PET-OMAD-S (machine-learned potential) gives HgCd2S2Se in P3m1 a formation energy of -0.46 eV per atom.
PET-OMAD-S (machine-learned potential) gives Ti4Zr5HfSi6 in Amm2 a formation energy of -0.90 eV per atom.
PET-MAD-S 1.6 (machine-learned potential) predicts that WZrHf2Si4 in Pmm2 has a formation energy of -0.35 eV per atom.
PBE gives SnTiPb2O6 in Fm-3m a formation energy of -1.83 eV per atom.
PBEsol predicts that Pb2Ag5O6 in P-31m (remark: doubtful: it includes the strain energy of another functional's geometry) has a formation energy of -0.48 eV per atom.
PET-OMat-S (machine-learned potential) predicts that ZnK4P2 in C2221 has a formation energy of -0.39 eV per atom.
PBE+D3(BJ) predicts that SbNbAs2I2 in P-6m2 has a formation energy of -0.13 eV per atom.
When SrTiO3 (Pm-3m) is measured, the formation enthalpy is -1672.4 kJ/mol, or -3.4666 eV/atom (298 K). PBEsol predicts that tausonite (strontium titanium trioxide) has a formation energy of -3.28 eV per atom.
In the lab, CdSnAs2 (I-42d) shows a formation enthalpy of -60.7 kJ/mol. LDA gives CdSnAs2 in Aem2 a formation energy of -0.06 eV per atom.
PBEsol gives TaSiAs in P4/nmm a formation energy of -0.59 eV per atom.
r2SCAN predicts that Hg3S2Se in Cc (remark: doubtful: it includes the strain energy of another functional's geometry) has a formation energy of -0.23 eV per atom.
MACE-MPA-0 (machine-learned potential) predicts that double perovskite barium yttrium tantalate in Fm-3m has a formation energy of -3.31 eV per atom.
PET-MAD-S 1.6 (machine-learned potential) gives GaIn2P3 in I-4m2 a formation energy of -0.40 eV per atom.
r2SCAN predicts that AgCo in R-3m has a formation energy of 0.41 eV per atom.
PBEsol gives TiZr2Sr3O9 in Cmmm a formation energy of -3.30 eV per atom.
LDA gives AlTi2C MAX phase (remark: doubtful: it includes the strain energy of another functional's geometry) a formation energy of -0.79 eV per atom.